Calculated properties

formula & symmetry & method & remark & E_mix (ref. YAl and NiAl, both Pm-3m) [meV per atom] \\
\hline
Y3NiAl4 & Im-3m & LAK & doubtful: it includes the strain energy of another functional's geometry & 321.0 \\